{"formula": "trigonal In3AlP3As", "sg": "P3m1", "case": "-1.5% isotropic strain within the (0001) plane", "xc": "PET-MAD-S 1.6+D3(BJ) (machine-learned potential)", "volume per atom [Å^3/atom]": 24}
{"formula": "rhombohedral NiCr2SnO6", "sg": "R3", "xc": "rigid-ion Morse (force field)", "bulk modulus B_0 [GPa]": 205}
{"formula": "tetragonal Sr2Ti2Sb2OF2", "sg": "I4/mmm", "case": "+2% isotropic strain within the (001) plane", "xc": "r²SCAN", "out-of-plane strain normal to (001) [%]": -2.131}
{"formula": "cubic Cu6GeO8", "sg": "Fm-3m", "case": "at a pressure of 6 GPa", "xc": "LAK", "calculated energy gap [eV]": 0.0}
{"formula": "tetragonal YNbO4", "xc": "vdW-DF3-opt2", "m_e* [m0]": 2.15}
{"formula": "CO2", "sg": "P42/mnm", "case": "at 4 GPa", "xc": "LDA", "lowest optical-branch frequency at the BZ center (negative for an imaginary mode) [cm-1]": 163.0}
{"formula": "tetragonal TiIn", "sg": "P4/mmm", "xc": "PBEsol", "volume per atom [Å^3/atom]": 19}
{"formula": "InGaAs2", "sg": "P3m1", "case": "on the lattice of InGaP2", "xc": "r²SCAN", "lowest optical-branch frequency at the BZ center (negative for an imaginary mode) [cm-1]": 37.05}
{"formula": "orthorhombic RuCo5", "sg": "Cmmm", "xc": "PBEsol", "bulk modulus B_0 [GPa]": 213}
{"formula": "tetragonal SiS2", "sg": "P42/nmc", "xc": "MACE-MPA-0+D3(BJ) (machine-learned potential)", "G_VRH [GPa]": 18.36, "Hill Young's modulus E_H [GPa]": 46.48, "elastic constant C11 [GPa]": 139.5, "elastic constant C12 [GPa]": 7.86, "elastic constant C13 [GPa]": 9.01, "elastic constant C33 [GPa]": 31.97}
{"formula": "monoclinic C6H14N8NiO2", "sg": "P21/c", "case": "at a pressure of 2 GPa", "xc": "SCAN", "remark": "doubtful", "reciprocal of the direction-averaged inverse hole effective mass [m0]": 3.799}
{"formula": "MoIrNi", "sg": "P21/m", "case": "-1.5% biaxial strain in the (001) plane, other dimensions held", "xc": "HSE06", "calculated energy gap [eV]": 0.0}
{"formula": "orthorhombic Cd3Zn2S4Se", "sg": "Imm2", "xc": "PET-MAD-S 1.6 (machine-learned potential)", "lowest optical-branch frequency at the BZ center (negative for an imaginary mode) [cm-1]": -128.3}
{"formula": "NbCo3", "sg": "R-3m", "xc": "r²SCAN", "average DOS within approximately ±0.4 eV of the Fermi level [states/eV per atom]": 0.897}
{"formula": "Co2Pt7", "sg": "Fmmm", "xc": "EAM (force field)", "G_VRH [GPa]": 76.20, "Hill Young's modulus E_H [GPa]": 209.5, "Hill-averaged Poisson ratio": 0.375, "polycrystalline longitudinal elastic wave velocity v_l [km/s]": 4.423, "transverse elastic wave velocity in the polycrystal [km/s]": 1.980, "Debye temperature derived from elastic moduli [K]": 275.4}
{"formula": "orthorhombic VPb2", "sg": "Fddd", "xc": "SevenNet-l3i5 (machine-learned potential)", "volume per atom [Å^3/atom]": 23}